Simulation summary

r2SCAN predicts that a Mo-on-Ge substitution (Mo(Ge)) in α-germanium telluride (No. 160) (1 of 16 replaced) has a net spin magnetization integrated over the cell of 4 μB and a largest on-site spin moment of 2.992 μB.
optB88-vdW predicts that a Ge-on-Tl substitution (Ge(Tl)) in NaMoTl₂F₆ (No. 225) (1 of 8 replaced) (remark: doubtful: the moment doesn't fit the electron count, so bands are partly filled on this k-mesh) has a net spin magnetization integrated over the cell of 11.89 μB and a largest on-site spin moment of 2.364 μB.
r2SCAN+rVV10 gives a Cu-on-Co substitution (Cu(Co)) in Li₂CoGeS₄ (No. 7) (1 of 4 replaced) a net spin magnetization integrated over the cell of 10 μB and a largest on-site spin moment of 2.420 μB.
LAK gives neutral Mg on the Si site (Mg(Si)) in cubic magnesium silicide (cell size N_atoms = 48) (remark: doubtful: the moment doesn't fit the electron count, so bands are partly filled on this k-mesh) a net spin magnetization integrated over the cell of 0.887 μB and a largest on-site spin moment of 0.043 μB.